DFT results

When ordered GaSe₀.₅S₀.₅ (space group P6̄m2) is calculated with DFT-LDA, the reciprocal of the direction-averaged inverse hole effective mass is 0.270 mₑ.
We ran r2SCAN meta-GGA on NbO₈ScTaY (space group P2) (-3.6% uniaxial strain parallel to [001]) and found that its reciprocal of the direction-averaged inverse hole effective mass is 1.862 mₑ, its ΔE vs. the undeformed cell is 11.24 meV/atom and its uniaxial stress (tension positive) is -7.878 GPa.
Experimentally, CuGaS2 (chalcopyrite, I-42d) has a hole mass of 0.69 m_e. We ran PBE+U on copper gallium sulfide (CuGaS₂) (space group P6₃/mmc) and found that its reciprocal of the direction-averaged inverse hole effective mass is 0.622 mₑ.
We ran r2SCAN meta-GGA on CuPt-ordered GaAlAs2 (space group R3m) (+0.75% uniaxial strain along [0001]) and found that its reciprocal of the direction-averaged inverse hole effective mass is 0.183 mₑ, its ΔE vs. the undeformed cell is 0.530 meV/atom and its uniaxial stress (tension positive) is 1.053 GPa.
When a sheet of InGaS2 (+0.5% biaxial strain in its plane) is calculated with r2SCAN meta-GGA, the reciprocal of the direction-averaged inverse hole effective mass is 2.897 mₑ, the ΔE vs. the undeformed cell is 0.254 meV/atom and the average in-plane stress (tensile positive) is 0.483 N/m.
We ran DFT (PBEsol) on GeSi₁₁ (space group Pmm2) and found that its reciprocal of the direction-averaged inverse hole effective mass is 0.210 mₑ.
We ran DFT-LDA on LiLa4AuO8 (space group Cmmm) and found that its reciprocal of the direction-averaged inverse hole effective mass is 1.075 mₑ.
When CFKO₃Sr (space group P6̄m2) is calculated with DFT (PBE) (remark: doubtful), the reciprocal of the direction-averaged inverse hole effective mass is 2.003 mₑ.
We ran r2SCAN meta-GGA on ordered Sn₁.₅GeSi₀.₅N₄ (space group Pm) (remark: doubtful) and found that its reciprocal of the direction-averaged inverse hole effective mass is 2.036 mₑ.
We ran PBEsol+U on ordered Sr₀.₅Ca₀.₅TiO₃ (space group P4/mmm) (remark: doubtful) and found that its reciprocal of the direction-averaged inverse hole effective mass is 1.121 mₑ.
We ran r2SCAN meta-GGA on indium aluminum arsenide (InAl₅As₆) (space group Pmm2) and found that its reciprocal of the direction-averaged inverse hole effective mass is 0.392 mₑ, its G_VRH is 41.86 GPa, its E_VRH is 105.4 GPa, its Poisson's ratio (Voigt–Reuss–Hill average) is 0.258 and its empirically estimated Vickers hardness is 6.322 GPa.
We ran DFT (PBEsol) on lithium bismuth niobium oxide (Li₂BiNbO₆) (space group Fm3̄m) (lattice parameters set to Li₂TaNbO₆ values) (remark: doubtful) and found that its reciprocal of the direction-averaged inverse hole effective mass is 1.473 mₑ.
When Ge2SiN4 (space group Cc) is calculated with DFT-LDA (remark: doubtful), the reciprocal of the direction-averaged inverse hole effective mass is 1.248 mₑ.
When AsNSr₃ (space group Pnma) (lattice parameters set to Ca₃NAs values) is calculated with PW91, the reciprocal of the direction-averaged inverse hole effective mass is 0.514 mₑ.
When sodium yttrium zirconium oxide (NaYZr₂O₆) (space group Amm2) (at a pressure of 6 GPa) is calculated with DFT (PBE), the reciprocal of the direction-averaged inverse hole effective mass is 1.714 mₑ.
When ordered In₀.₅Ga₁.₅O₃ (space group Cm) (uniaxial [100] strain of -3%, laterally clamped) is calculated with GLLB-SC, the reciprocal of the direction-averaged inverse hole effective mass is 3.550 mₑ.